Simulation summary

- the second transition state in the aqueous cleavage of the Si-Ge bond of Si(GeH3)(OH)2-GeH3 (a cluster model of SiGe) by F⁻, 1 further explicit water, etchant at 1 mol/L, associative path; at this point: Si-Ge breaks: B3LYP-D4/C-PCM silicon–germanium separation along the bond to the leaving group 3.061 angstrom, magnitude of the imaginary wavenumber 83 cm-1
- solvated intermediate in oxidation of the Si-Ge bond of cluster Si(GeH3)(OH)2-GeH3 (SiGe model) by H2O2 in aqueous solution, 2 further explicit waters, etchant at 1 mol/L, multistep oxidation; at this point: adduct: B3LYP-D4/C-PCM silicon–germanium separation along the bond to the leaving group 2.481 angstrom
- the transition state in the aqueous oxidation of the Si-Ge bond of SiH3-GeH3 (a cluster model of SiGe) by H2O2 with HCl, 3 further explicit waters, etchant at 1 mol/L, its parts already together, one-step oxidation; at this point: Si-O forms, Ge-O forms, Si-Ge breaks, O-O breaks and 2 H transfers: B3LYP-D4/C-PCM silicon–germanium separation along the bond to the leaving group 2.467 angstrom, magnitude of the imaginary wavenumber 451 cm-1, forming Si–O bond distance 1.914 angstrom, angle of the bond being formed to the leaving-group bond 76 degrees
- intermediate 2 of the SiH(GeH3)(SiH3)-GeH3 + OH⁻ reaction in water (Si–Ge scission, cluster model of SiGe), 3 further explicit waters, etchant at 1 mol/L, associative path; at this point: with the bond broken and a new group on the center: B3LYP-D4/C-PCM silicon–germanium separation along the bond to the leaving group 4.127 angstrom, length of the new Si-O bond 1.677 angstrom, angle subtended at the central atom by the added group and the leaving group 48 degrees
- first transition state in the aqueous oxidation of the Si-Ge bond of Si(GeH3)3-GeH3 (a cluster model of SiGe) by H2O2 with F⁻, 3 further explicit waters, etchant at 1 mol/L, its parts already together, multistep oxidation; at this point: Si-O forms and 2 H transfers: B3LYP-D4/C-PCM silicon–germanium separation along the bond to the leaving group 2.392 angstrom, magnitude of the imaginary wavenumber 107 cm-1, forming Si–O bond distance 2.270 angstrom, angle of the bond being formed to the leaving-group bond 85 degrees
- the third transition state in the aqueous cleavage of the Si-Ge bond of SiH(GeH3)2-GeH3 (a cluster model of SiGe) by NH2O⁻, 3 further explicit waters, etchant at 1 mol/L, associative path; at this point: H transfer: B3LYP-D4/C-PCM silicon–germanium separation along the bond to the leaving group 4.679 angstrom, magnitude of the imaginary wavenumber 1295 cm-1
- the first transition state in the aqueous cleavage of the Si-Ge bond of SiH(GeH3)(SiH3)-GeH3 (a cluster model of SiGe) by OH⁻, 3 further explicit waters, etchant at 1 mol/L, associative path; at this point: Si-O forms: B3LYP-D4/C-PCM silicon–germanium separation along the bond to the leaving group 2.385 angstrom, magnitude of the imaginary wavenumber 115 cm-1, forming Si–O bond distance 2.388 angstrom, angle of the bond being formed to the leaving-group bond 83 degrees
- first transition state in the aqueous oxidation of the Si-Ge bond of Si(OH)F2-GeH3 (a cluster model of SiGe) by H2O2, 3 further explicit waters, etchant at 1 mol/L, multistep oxidation; at this point: Si-O forms and H transfer: B3LYP-D4/C-PCM silicon–germanium separation along the bond to the leaving group 2.399 angstrom, magnitude of the imaginary wavenumber 389 cm-1, forming Si–O bond distance 1.920 angstrom, angle of the bond being formed to the leaving-group bond 86 degrees